compound & symmetry & method & remark & result \\
\hline
Y5RhSe4 & I4/mmm & DFT (r2SCAN) & - & unscreened intraband plasma energy 3.35 eV; smallest principal Drude plasma energy ħω_p 1.52 eV; energy of the lowest plasmon mode 15.80 eV; solar-weighted absorptance of an optically thick sample 53 %; visible light transmittance of a 10 nm film 65 %; width of the hyperbolic region 0.00 eV \\
La$_{4}$CSeS$_{2}$ & P2/m, No. 10 & r2SCAN+rVV10 & - & La 5d orbital occupancy per atom 2.0; La 4f orbital occupancy per atom 0.2; mean energy of the filled lanthanum 4f states measured from the Fermi level -2.37 eV; C 2p orbital occupancy per atom 3.2; mean energy of the filled carbon 2p states measured from the Fermi level -1.43 eV; Se 4p orbital occupancy per atom 4.4 \\
NaZr$_{2}$VF$_{11}$ & C2/m, No. 12 & r2SCAN+U & - & second-order elastic constant C$_{44}$ 28.8 GPa; second-order elastic constant C$_{55}$ 55.5 GPa; second-order elastic constant C$_{66}$ 11.4 GPa; second-order elastic constant C$_{15}$ 29.2 GPa; second-order elastic constant C$_{25}$ -21.5 GPa; second-order elastic constant C$_{35}$ -50.5 GPa \\
Tl$_{2}$MgSnO$_{6}$ & R3, No. 146 & DFT (r2SCAN) & - & energy above the convex hull 15 meV/atom; E$_{coh}$ per atom 4.16 eV/atom; mass density 8.62 g/cm^3; formation energy with SOC -1.517 eV/atom \\
HgGa$_{2}$Cl$_{8}$ & C2/m, No. 12 & r2SCAN+rVV10 & - & mean Bader charge on mercury atoms 0.97 e; mean Bader charge on gallium atoms 1.64 e; mean Bader charge on chlorine atoms -0.53 e \\
La$_{4}$AgAu$_{3}$ & Pm, No. 6 & DFT (r2SCAN) & - & second-order elastic constant C$_{46}$ 0.6 GPa \\
LiTl$_{2}$CoF$_{6}$ & Immm, No. 71 & r2SCAN+U & - & shortest Co–F bond length 1.92 angstrom; shortest Li–F bond length 2.11 angstrom; shortest Tl–F bond length 2.89 angstrom \\
K$_{3}$Nd(C$_{2}$O$_{4}$)$_{3}$·3H$_{2}$O & P-1, No. 2 & r2SCAN+rVV10 & - & modulus of rigidity 12.5 GPa; Young modulus 32.9 GPa; Poisson ratio (ν) 0.32; mass density 2.61 g/cm^3; inverse volume compressibility 29.1 GPa; universal anisotropy 1.4 \\
SbP$_{4}$O$_{12}$ & P2$_{1}$, No. 4 & DFT (r2SCAN) & - & mean Bader charge on antimony atoms 2.69 e; mean Bader charge on phosphorus atoms 3.88 e; mean Bader charge on oxygen atoms -1.52 e \\
Y$_{2}$MnGe$_{2}$ & C2/m, No. 12 & DFT (r2SCAN) & - & Y 4d orbital occupancy per atom 2.1; mean energy of the filled yttrium 4d states measured from the Fermi level -2.25 eV; Mn 3d orbital occupancy per atom 5.6; mean energy of the filled manganese 3d states measured from the Fermi level -3.16 eV; Ge 4s orbital occupancy per atom 1.4; mean energy of the filled germanium 4s states measured from the Fermi level -8.99 eV \\
Rb2Sn2BiP & P3m1 & r2SCAN+rVV10 & - & Bi 6s orbital occupancy per atom 1.7; mean energy of the filled bismuth 6s states measured from the Fermi level -10.90 eV; Bi 6p orbital occupancy per atom 3.6; mean energy of the filled bismuth 6p states measured from the Fermi level -2.49 eV; P 3p orbital occupancy per atom 3.9; mean energy of the filled phosphorus 3p states measured from the Fermi level -3.07 eV \\
CaPt2Al4 & Pnma & DFT (r2SCAN) & - & theoretical bandgap energy 0.0 eV \\
Sc$_{3}$N$_{2}$S & P-3m1, No. 164 & DFT (r2SCAN) & - & plasma frequency ω$_{p}$ 3.84 eV; rms electron group velocity at E$_{F}$ 6.17 ×10⁵ m/s; ρλ 20.8 ×10⁻¹⁶ Ω m²; smallest intraband plasma frequency 1.75 eV; largest intraband plasma frequency 4.54 eV; resistivity–mean free path product along the best axis 15.0 ×10⁻¹⁶ Ω m² \\
beta-Dy$_{2}$B$_{4}$O$_{9}$ & - & hybrid DFT (HSE06) & 4f levels left out & theoretical minimum direct energy gap 7.60 eV \\
Sr$_{2}$BiAlS$_{5}$ & Cmc2$_{1}$, No. 36 & DFT (r2SCAN) & - & theoretical bandgap energy 2.5 eV \\
Ti$_{3}$VMo & P2$_{1}$/m, No. 11 & DFT (r2SCAN) & - & Ti 3d partial density of states at the Fermi level per eV per Ti atom 0.95; V 3d partial density of states at the Fermi level per eV per V atom 0.73; Mo 4d partial density of states at the Fermi level per eV per Mo atom 0.54 \\